Calculated properties

Q: What does r²SCAN give for Rb2Cs2Au8AsP3 (C222)?
A: The density is 6.779 g/cm³, the mean distance to the nearest neighbour is 2.711 Å, the lattice constant a is 8.607 Å, the lattice constant b is 14.41 Å, the lattice constant c is 8.611 Å and the mean distance from P to its 4 nearest neighbours is 2.333 Å.

Q: What does PBEsol give for RbLiH2Br3Cl (P1, No. 1)?
A: The density is 2.992 g/cm³, the mean distance to the nearest neighbour is 1.970 Å, the lattice constant a is 5.959 Å, the lattice constant b is 6.542 Å, the lattice constant c is 6.604 Å and the mean distance from Cl to its nearest neighbour is 1.477 Å.

Task: estimate the HSE06 result for Mg2AgGaSe2S2 (Fmm2, No. 42).
Answer: density 3.905 g/cm³, mean distance to the nearest neighbour 2.400 Å, lattice constant a 8.294 Å, lattice constant b 8.309 Å, lattice constant c 11.06 Å and mean distance from S to its 4 nearest neighbours 2.452 Å

Task: estimate the r2SCAN+rVV10 result for WMo2STe3Se2 (Cm).
Answer: density 7.497 g/cm³, mean distance to the nearest neighbour 2.554 Å, lattice constant a 17.56 Å, lattice constant b 3.400 Å, lattice constant c 7.216 Å and β of the conventional cell 102.7 °

Task: estimate the r²SCAN result for ordered In0.5Ga0.5AlBP3 (P1, No. 1).
Answer: density 3.448 g/cm³, mean distance to the nearest neighbour 2.131 Å, lattice constant a 6.402 Å, lattice constant b 6.411 Å, lattice constant c 6.449 Å and mean distance from In to its 4 nearest neighbours 2.496 Å

Task: estimate the r²SCAN result for ordered CuHg2AlTe0.5Se3.5 (Pm, No. 6).
Answer: density 6.635 g/cm³, mean distance to the nearest neighbour 2.487 Å, lattice constant a 6.908 Å, lattice constant b 8.256 Å, lattice constant c 7.302 Å and β of the conventional cell 90.40 °

Q: What does r²SCAN give for Ni2Cu3AlIn4 (Cm)?
A: The density is 8.293 g/cm³, the mean distance to the nearest neighbour is 2.570 Å, the lattice constant a is 12.55 Å, the lattice constant b is 4.232 Å, the lattice constant c is 7.253 Å and the β of the conventional cell is 124.3 °.

Q: What does PBEsol give for NaLi2WO3F3 (R3, No. 146)?
A: The density is 4.780 g/cm³, the mean distance to the nearest neighbour is 1.925 Å, the lattice constant a is 5.204 Å, the lattice constant c is 14.47 Å, the mean distance from Na to its 6 nearest neighbours is 2.326 Å and the mean distance from Li to its 6 nearest neighbours is 2.117 Å.

Task: estimate the r²SCAN result for Cd4Sn3GeAs8 (C2).
Answer: density 5.546 g/cm³, mean distance to the nearest neighbour 2.574 Å, lattice constant a 8.641 Å, lattice constant b 11.84 Å, lattice constant c 8.649 Å and β of the conventional cell 90.00 °

Task: estimate the PBEsol result for ZnPb3S4 (P-1, No. 2).
Answer: density 7.269 g/cm³, mean distance to the nearest neighbour 2.631 Å and mean distance from Zn to its 6 nearest neighbours 2.624 Å

Task: estimate the r²SCAN result for ordered Ba0.5Sr1.5NiBiO6 (P-4m2, No. 115).
Answer: density 7.192 g/cm³, mean distance to the nearest neighbour 2.113 Å, lattice constant a 5.690 Å, lattice constant c 8.040 Å, mean distance from Ba to its 12 nearest neighbours 2.878 Å and mean distance from Sr to its 12 nearest neighbours 2.836 Å

Q: What does r²SCAN give for Sc2LiAlGa (Pmc21, No. 26)?
A: The density is 3.261 g/cm³, the mean distance to the nearest neighbour is 2.720 Å, the lattice constant a is 4.184 Å, the lattice constant b is 6.870 Å, the lattice constant c is 6.858 Å and the mean distance from Ga to its 9 nearest neighbours is 2.810 Å.